Computed values

Compound  System  Theory  Shortest Rh-N distance to the leaving group in the reactant geometry [Å]  Longest Rh-N bond length to the leaving ligand in the reactant [Å]  Total Wiberg-Mayer bond order to the dissociating ligand  Total Bader charge of the departing ligand in the reactant complex [e]  Vertical electronic dissociation energy (unrelaxed fragments) [kJ/mol]
gas-phase reaction Rh(iPr-amd)(CO)2 → Rh(CO)2 + iPr-amd  iPr-amd: N,N'-diisopropylacetamidinato  PBE0-D3(BJ)  2.068  2.072  0.78  -0.39  449